Computed values

formula & symmetry & method & energy of mixing from Ga4AlAs3Sb2 and Ga4AlP3Sb2 in the Cm structure [meV/atom] \\
\hline
monoclinic Ga4AlAs2PSb2 & Cm & DFT (PBE) & 3.854 \\